Hf1 O4 Zr1 in No. 88 | HLE17 (remark: doubtful: a label or description may not fit the structure that was computed) | median energy of the optical transitions: 8.549 eV